F₄PbSr in No. 166 | PBE | mean atomic volume: 17.4 Å^3/atom
ordered W₀.₂₅Mo₀.₇₅Co in No. 187 | MACE-MPA-0 (machine-learned potential) | elastic stiffness c44: 47.44 GPa | Poisson's ratio from the Hill-averaged bulk and shear moduli: 0.403 | aggregate compressional wave velocity VP: 5.293 km s⁻¹ | polycrystalline transverse sound velocity: 2.135 km s⁻¹ | Debye temperature from elastic constants: 304.8 K
ordered CsCl₀.₅Br₀.₅ in No. 123, +1.2% biaxial strain parallel to (001) | GW (G0W0 from LDA) | calculated minimum direct band gap: 6.963 eV
Al₂HfO₆Pb in No. 123 | revPBE | average electron effective mass: 0.51 m_0